DFT results

compound & case & method & remark & stable charge state q for E_F = E_V (Si) [e] & charge state of lowest formation energy at the Si conduction band minimum [e] \\
\hline
O interstitial close to the Si(110)/SiO2 interface & 5.7 Å into the amorphous SiO2 from interface 2, bonded to 1 H + 1 O at charge 0, bonded to 1 H + 1 Si at charge -2 & TASK & one site in one model; shallow levels aren't counted; the defect moves or rebonds away from this site & 0.00 & -2 \\
a Si vacancy near the interface of HfO2/SiO2 on Si(110) & 6.5 Å into the Si from interface 4, the lower (110) face of Si against SiO2, at a site bonded to 4 Si & HISS & one site in one model; shallow levels aren't counted; a nearby site is lower; a lower state of another sort isn't counted & 1 & -2 \\